Calculated properties

## triclinic Ag2Pd(SO4)2 (P-1)
r2SCAN shifted to the HSE06 gap results
refractive index at long wavelengths: 1.84
electronic permittivity: 3.40
refractive index at 589 nm: 1.91
birefringence at long wavelengths: 0.237
birefringence at 589 nm: 0.320
Abbe number: 13

## Cs3NaPu2Br9 (P-3m1)
r2SCAN+U results
states at the Fermi level per eV per atom of its element (Pu 6d): 0.020
states at the Fermi level per eV per atom of its element (Pu 5f): 3.12
states at the Fermi level per eV per atom of its element (Br 4p): 0.028

## MgAgAu2Zn2 (P-3m1)
DFT-r2SCAN results
colour CIELAB (L*): 93
colour CIELAB (a*): 0.00
colour CIELAB (b*): 8
colour CIELAB (C*): 8

## monoclinic V2Co3Pt4 (C2/m)
DFT-r2SCAN results
resistivity times mean free path along worst axis: 16.7 ×10⁻¹⁶ Ω m²
spin polarisation of current: 12 %

## orthorhombic ZrP2O7 (Pnnm)
DFT-r2SCAN results
density: 2.81 g/cm³
experimental value: ZrP2O7 (cubic, Pa-3): density = 3.135 g/cm³

## ZrTi2Ni2Pd2As4 (Pm)
DFT-r2SCAN results
plasma frequency: 1.05 eV
rms Fermi velocity: 2.03 ×10⁵ m/s
resistivity times mean free path: 95.6 ×10⁻¹⁶ Ω m²
lowest plasma frequency: 0.86 eV
highest plasma frequency: 1.23 eV
resistivity times mean free path along best axis: 73.3 ×10⁻¹⁶ Ω m²

## monoclinic Na2CaPbO4 (P2/m)
DFT-r2SCAN results
electron mass (at 6° from a): 0.32 m_e
electron mass (along b): 0.35 m_e
electron mass (at 6° from the normal to the ab plane): 0.42 m_e

## tetragonal Ba2MnTaO6 (I4/mmm)
GW (G0W0@r2SCAN) results
calculated band gap: 2.24 eV